Simulation summary

Crystal, Symmetry, System, Method, Quadrupole splitting (QS) at the Ir site [mm/s], Principal EFG component Vzz at the Ir site [×10²¹ V/m²], Electric field gradient asymmetry η at the iridium nucleus
La3IrGa3Si2, "P-62m, #189", recoil-free γ-ray resonance absorption by iridium-193, r2SCAN, 0.58, 3.79, 0.00